Calculated properties

* Sn2BiSb3Te8 (space group Pm): rev-vdW-DF2 calculated bandgap energy 0.15 eV